Simulation summary

Compound & Case & Method & Remark & Result \\
\hline
amorphous oxide with a metal composition of In:Ga:Zn = 2:1:1 & Zn atom (neighbours O at 1.92, 1.94, 1.96 and 2.12 Å; H at 1.73 Å; nearest metal In at 2.93 Å; 1.73 Å from the defect) at interstitial H (charge 0; as H on metal; nearest metals Zn at 1.7 Å, In at 2.5 Å, Ga at 2.6 Å, In at 2.7 Å and In at 2.7 Å) & LAK on r²SCAN geometries & a learned potential made the glass; this form is never the stable one in HSE06 & atomic s spin population ρ$_{s}$ in the PAW sphere -0.017 electrons; spin-up minus spin-down p occupancy of the atom's PAW sphere -0.013 electrons; atomic d spin population ρ$_{d}$ within the PAW radius 0.116 electrons \\
zinc blende Ge$_{0.5}$Si$_{0.5}$ & C$_{\mathrm{Ge}}$, modeled as ordered, uncharged defect & PBEsol (partly with r²SCAN force constants) + T-matrix and Boltzmann transport & the same calculation in r2SCAN missed its lab check; the real, disordered material conducts heat much less well & κ$_{lat}$(300 K) at a defect concentration of 1×10¹⁷ cm⁻³ 109 W/mK; lattice thermal conductivity (LTC) with 1 × 10^18 defects/cm^3 at room temperature 108 W/mK; κ$_{L}$ at room temperature with 1 × 10¹⁹ defects/cm³ 99.2 W/mK; lattice thermal conductivity at room temperature for a defect concentration of 1 × 10²⁰ cm⁻³ 65.4 W/mK; κ$_{L}$ at room temperature with 1 × 10²¹ defects/cm³ 27.2 W/mK \\